Computed values

OH-terminated m-ZrO<sub>2</sub>(-111) (4.5 bridging OH nm⁻²), surface Zr atom (bonded to 6 O and H; 1.3 Å below the adsorbate-free surface's top heavy atom) beside reacted B2H6 (rearranged), surface coverage 0.75 nm⁻² | r2SCAN ΔSCF on r2SCAN+rVV10 geometries (remark: its lab check passed, but had no case like this; other products may be lower; less sure for a transition metal in a compound) | core-level Zr 3d5/2 binding-energy shift (relative to the substrate's own line) 0.41 eV | initial-state part of the Zr 3d5/2 shift (relative to the substrate's own line) 0.33 eV | final-state (screening) part of the Zr 3d5/2 shift (relative to the substrate's own line) 0.08 eV
OH-terminated amorphous SiO<sub>2</sub> (4.1 OH nm⁻²), Zr atom (in C7H11NZr; bonded to N and 5 C, and to 2 O of the surface) of the adsorbed product of the step O-H* + O-Zr(C5H5)(NMe2)2* → (O)2Zr(C5H5)(NMe2)* + HNMe2 (earlier: ZrCp(NMe2)3 binds at O-H and loses NMe2 as HNMe2), surface coverage 0.69 nm⁻² | r2SCAN ΔSCF on r2SCAN+rVV10 geometries (remark: not checked against measurements; one small patch, and a learned potential made the glass; the surface is metastable, as it has a lower form; the product may have lower forms; less sure for a transition metal in a compound) | core-level Zr 3d5/2 binding-energy shift (relative to Zr bonded to 3 N and 5 C in gaseous ZrCp(NMe2)3) 2.07 eV | initial-state part of the Zr 3d5/2 shift (relative to Zr bonded to 3 N and 5 C in gaseous ZrCp(NMe2)3) 2.35 eV | final-state (screening) part of the Zr 3d5/2 shift (relative to Zr bonded to 3 N and 5 C in gaseous ZrCp(NMe2)3) -0.28 eV